DFT results

DFT-r2SCAN run on stannite Cu2MnSnSe4 finished: density of electronic states g(E) within roughly 0.2 eV on either side of the Fermi level = 0.098 states/eV per atom, spin polarization around the Fermi energy = 11.55 %, largest atomic spin magnetic moment = 4.160 Bohr magnetons
PBE+SOC run on beta′-MgAg finished: density of electronic states g(E) within roughly 0.2 eV on either side of the Fermi level = 0.281 states/eV per atom, average Fermi velocity = 12.64 10⁵ m/s
SCAN run on Si5C4Ge [Imm2], -3% uniaxial strain along [010] finished: density of electronic states g(E) within roughly 0.2 eV on either side of the Fermi level = 0.069 states/eV per atom
DFT-PBEsol run on Ba2TiTaO6 [P4/mmm], biaxially strained by -1% in the (110) plane finished: density of electronic states g(E) within roughly 0.2 eV on either side of the Fermi level = 0.215 states/eV per atom, average in-plane normal stress (+ tensile, − compressive) = -3.886 GPa
DFT (LDA) run on HfTa3C4 [Pm-3m] finished: density of electronic states g(E) within roughly 0.2 eV on either side of the Fermi level = 0.288 states/eV per atom
LDA (VWN) run on antiperovskite Fe3RhN, (001) in-plane biaxial strain of +1%, no out-of-plane cell relaxation finished: density of electronic states g(E) within roughly 0.2 eV on either side of the Fermi level = 1.079 states/eV per atom, spin polarization around the Fermi energy = -25.79 %, largest atomic spin magnetic moment = 2.448 Bohr magnetons
DFT-PBEsol run on Li2AgSn [Fm-3m] finished: density of electronic states g(E) within roughly 0.2 eV on either side of the Fermi level = 0.297 states/eV per atom, average Fermi velocity = 10.63 10⁵ m/s
DFT-PBEsol run on Sc2CuS3Se [P-6m2], +1.5% uniaxial strain along [11-20] finished: density of electronic states g(E) within roughly 0.2 eV on either side of the Fermi level = 0.436 states/eV per atom, largest atomic spin magnetic moment = 0.000 Bohr magnetons
revPBE run on HfVW [Imma] finished: density of electronic states g(E) within roughly 0.2 eV on either side of the Fermi level = 1.261 states/eV per atom
TPSS run on MoGe [P2_13], lattice parameters set to RuGe values finished: density of electronic states g(E) within roughly 0.2 eV on either side of the Fermi level = 0.691 states/eV per atom
rev-vdW-DF2 run on Hf3V2N5 [R-3m], biaxially strained by +1% in the (0001) plane finished: density of electronic states g(E) within roughly 0.2 eV on either side of the Fermi level = 0.505 states/eV per atom
DFT (LDA) run on cubic SrRuO3 [Pm-3m], at 5 GPa finished: density of electronic states g(E) within roughly 0.2 eV on either side of the Fermi level = 0.666 states/eV per atom, spin polarization around the Fermi energy = 12.64 %, largest atomic spin magnetic moment = 0.889 Bohr magnetons; vs lab value: SrRuO3 (perovskite, Pnma) at ambient pressure: ordered moment = 1.4 μB (for Ru, neutron diffraction)
LDA (VWN) run on cubic TbH2, biaxially strained by -1.5% in the (111) plane (remark: not the ground state; doubtful: the cells may differ in a second way, such as a distortion that only some of them made, so their differences needn't come from the stated change) finished: density of electronic states g(E) within roughly 0.2 eV on either side of the Fermi level = 3.765 states/eV per atom
DFT-PBEsol run on WPt [R-3m] finished: density of electronic states g(E) within roughly 0.2 eV on either side of the Fermi level = 0.849 states/eV per atom, average Fermi velocity = 6.090 10⁵ m/s
LAK run on NbVC2 [R-3m] finished: density of electronic states g(E) within roughly 0.2 eV on either side of the Fermi level = 0.413 states/eV per atom, average Fermi velocity = 5.006 10⁵ m/s
revPBE run on TaSnS2Se2, two-dimensional crystal, in-plane ε_xx = ε_yy = -1.6% finished: density of electronic states g(E) within roughly 0.2 eV on either side of the Fermi level = 0.381 states/eV per atom
DFT-PBE run on TaWMoN3 [R3], -1.5% biaxial strain in the (0001) plane finished: density of electronic states g(E) within roughly 0.2 eV on either side of the Fermi level = 0.484 states/eV per atom, E(ε) − E(0) = 10.02 meV atom⁻¹, average in-plane normal stress (+ tensile, − compressive) = -10.71 GPa
DFT-PBE run on PtWTe4 [P2/m] finished: density of electronic states g(E) within roughly 0.2 eV on either side of the Fermi level = 0.615 states/eV per atom
DFT-r2SCAN run on orthorhombic Cu2GeSe3, biaxially strained by -0.5% in the (001) plane finished: density of electronic states g(E) within roughly 0.2 eV on either side of the Fermi level = 0.123 states/eV per atom, E(ε) − E(0) = 0.308 meV atom⁻¹, average in-plane normal stress (+ tensile, − compressive) = -0.396 GPa
DFT-PBE run on MnNiAs2 [P-3m1] (remark: not the ground state) finished: density of electronic states g(E) within roughly 0.2 eV on either side of the Fermi level = 0.582 states/eV per atom, average Fermi velocity = 4.757 10⁵ m/s, spin polarization around the Fermi energy = -22.53 %, largest atomic spin magnetic moment = 2.558 Bohr magnetons
rSCAN run on SiSeI2 [C2/m] finished: density of electronic states g(E) within roughly 0.2 eV on either side of the Fermi level = 0.408 states/eV per atom
DFT-r2SCAN run on V2PbGe [Pmmm] finished: density of electronic states g(E) within roughly 0.2 eV on either side of the Fermi level = 0.836 states/eV per atom, average Fermi velocity = 3.614 10⁵ m/s
SCAN run on La3Sc [Imm2] (remark: doubtful: the average over energy may be far from the value at the Fermi level itself, and can even change the other way) finished: density of electronic states g(E) within roughly 0.2 eV on either side of the Fermi level = 1.639 states/eV per atom
DFT-r2SCAN run on SrTi2HfO6 [P4/mmm] finished: density of electronic states g(E) within roughly 0.2 eV on either side of the Fermi level = 0.458 states/eV per atom
DFT-PBEsol run on Ta3W2Pt5 [P4/mmm], biaxially strained by -2.25% in the (001) plane finished: density of electronic states g(E) within roughly 0.2 eV on either side of the Fermi level = 0.668 states/eV per atom, E(ε) − E(0) = 25.18 meV atom⁻¹, average in-plane normal stress (+ tensile, − compressive) = -11.47 GPa
WC run on cubic Laves phase TiCo2 finished: density of electronic states g(E) within roughly 0.2 eV on either side of the Fermi level = 1.352 states/eV per atom
DFT-PBE run on HfFeGe [P-62m] finished: density of electronic states g(E) within roughly 0.2 eV on either side of the Fermi level = 0.578 states/eV per atom
rVV10 run on rock-salt LaTe [Fm-3m] finished: density of electronic states g(E) within roughly 0.2 eV on either side of the Fermi level = 0.773 states/eV per atom, average Fermi velocity = 5.799 10⁵ m/s
DFT-PBEsol run on Hf2ZrTi2N5 [Imm2], biaxially strained by +3% in the (001) plane finished: density of electronic states g(E) within roughly 0.2 eV on either side of the Fermi level = 0.382 states/eV per atom, E(ε) − E(0) = 30.25 meV atom⁻¹, average in-plane normal stress (+ tensile, − compressive) = 14.60 GPa
DFT-r2SCAN run on ZrTiGe2Si2 [C2], +3% biaxial strain in the (001) plane, other dimensions held finished: density of electronic states g(E) within roughly 0.2 eV on either side of the Fermi level = 0.338 states/eV per atom, E(ε) − E(0) = 23.42 meV atom⁻¹, average in-plane normal stress (+ tensile, − compressive) = 7.242 GPa
DFT-PBE run on MoP2 [C2/m], -1.5% biaxial strain in the (001) plane finished: density of electronic states g(E) within roughly 0.2 eV on either side of the Fermi level = 0.221 states/eV per atom, E(ε) − E(0) = 7.582 meV atom⁻¹, average in-plane normal stress (+ tensile, − compressive) = -5.594 GPa
DFT-PBEsol run on B2 HfCo [Pm-3m] (remark: not the ground state) finished: density of electronic states g(E) within roughly 0.2 eV on either side of the Fermi level = 1.073 states/eV per atom, average Fermi velocity = 3.897 10⁵ m/s, spin polarization around the Fermi energy = -13.53 %, elastic modulus C11 = 220.1 GPa, elastic modulus C44 = 53.28 GPa